DFT results

Ba2Mn(OH)6 (P21/c) by HSE06, on the structure from r²SCAN+U → electronic permittivity 2.94
fcc lanthanum(1 0 0) slab by r²SCAN → work function 2.71 eV [lab value: La (phase not stated): work function = 3.3 eV (thermionic)]
PrMgGa (P-62m) by r²SCAN → formation energy -0.56 eV per atom
tetragonal Mg2Cd2TeSe3 (P-4m2) by DD-r²SCANH with spin-orbit coupling → computed band gap 2.39 eV
tetragonal Y2SiS (I41/amd), temperature: 300 by HSE06 → share of the heat-carrying phonons' scattering that is by four-phonon collisions at 300 K by the Boltzmann equation in HSE06 5.7 %, free path beyond which half of the heat is carried at 300 K by the Boltzmann equation in HSE06 48.9 nm
orthorhombic BaAu3Cd2 (Pnma) by Meep, on r²SCAN → wire-grid extinction ratio at 193 nm 6.3 dB, wire-grid transmittance at 193 nm 19 %
PtS-type platinum(II) oxide by HSE06 with spin-orbit coupling → inversion energy by HSE06 (negative if inverted) 0.97 eV, band gap by HSE06 with spin-orbit coupling 0.97 eV
beta-yttrium pyrosilicate by PBE0 → net magnetic moment 0.00 μB per atom
orthorhombic Sb3Te(0 2 1) slab (Cmcm) by r²SCAN+rVV10 → surface energy 0.33 J/m²
tetragonal MgHgTe2 (I-42d), temperature: 300 by PBEsol → lattice thermal conductivity along c at 300 K by the Boltzmann equation in PBEsol 0.94 W/(m K)
distorted 1T-niobium ditelluride by r²SCAN+rVV10 → bulk modulus 41 GPa
Ca2Ir2O7 (Fd-3m) by r²SCAN → net magnetic moment 0.08 μB per atom